According to PBEsol+D3, Al5P2AsSb2 (Imm2, No. 44) has a directionally averaged hole effective mass (harmonic mean) of 0.314 m₀.
At the DFT (r2SCAN) level, Ga2AlN3(100) (Cmc2_1, No. 36) (14.2 Å thick film) shows an electron affinity χ of 3.38 eV.
At the SOGGA level, GaMg2Ge(010) (P2_1/m, No. 11) (4.0 Å thick film) shows a work function φ of 3.94 eV.
According to hybrid DFT (HSE06), Ni3MnMg2(10-10) (P6_3/mmc, No. 194) (8.4 Å thick film) (remark: doubtful) has a work function φ of 3.90 eV.
According to vdW-DF3-opt1, CuAu4Pd3(010) (C2/m, No. 12) (10.0 Å thick film) (remark: doubtful: it includes the strain energy of another functional's geometry) has a γ_surf of 1.60 J/m^2.
At the DFT (LDA) level, a neutral Bi-on-Te antisite (BiTe) (3-fold site) in a sheet of Bi2Sb2Se3Te3 (calculated in a cell of 20 atoms) (remark: doubtful: the moment doesn't fit the electron count, so bands are partly filled on this k-mesh) shows a calculated widest band gap in the vicinity of the Fermi level of 0.376 eV and a calculated gap between the highest occupied and lowest unoccupied levels of 0.000 eV.
At the HISS level, CoIrTa4 (P4/mcc, No. 124) shows a calculated band gap of 0.00 eV.
According to DFT (r2SCAN), a neutral Te vacancy (site 3 of 3) in Sn4SeTe3 (P2/c) (32-atom cell, from the pure elements) (remark: doubtful) has an energy of formation of 1.40 eV.
At the hybrid DFT (HSE06) level, MoCoCaSrO6 (I-4, No. 82) shows a magnetization M of 0.30 μ_B/atom.
According to DFT (r2SCAN), Al-site Mn (MnAl) in corundum (alumina) (1 out of 16) has a lattice parameter a of 4.769 angstrom, a c lattice constant of 13.03 angstrom, a mean dopant–neighbour distance over the 6 closest atoms of 1.992 angstrom and a relative change in volume per atom of 1.227 %.
According to DFT (r2SCAN), Pd8CdGa3 (P1) has a theoretical density of 10.69 g/cm³, an avg. NN distance rNN of 2.576 angstrom, a lattice parameter a of 4.646 angstrom, a b-axis length of 6.733 angstrom, a c lattice constant of 6.839 angstrom and an average distance from Cd to its 12 nearest neighbors of 2.877 angstrom.
At the PBEsol+D3(BJ) level, Ca2MgSe3 (Immm) (remark: doubtful: it includes the strain energy of another functional's geometry) shows a ΔHf of -1.79 eV/atom.
At the DFT (LDA) level, Se-site As (As_{Se}) (site 2 of 3) in Sn2V2S5Se3 (Pm, No. 6) (1 out of 6) (remark: doubtful: the cells may differ in a second way, such as a distortion that only some of them made, so their differences needn't come from the stated change) shows a DOS near EF (about ±0.4 eV) of 0.490 states/eV per atom and a spin polarisation near the Fermi level of 48.00 %.
At the DFT (r2SCAN) level, Ni4GdAs2(001) (P4_2/mnm, No. 136) (9.3 Å thick film) shows a work function φ of 4.12 eV.
At the GLLB-SC level, Sn2HfZrS6 (Pmc21) shows a calculated band gap of 1.88 eV.
According to DFT (PBEsol), BaSrTa2Ir2 (P4mm) has a DOS near EF (about ±0.4 eV) of 0.841 states/eV per atom and a mixing enthalpy with respect to P4/nmm SrTaIr and P4/nmm BaTaIr of 9.380 meV atom⁻¹.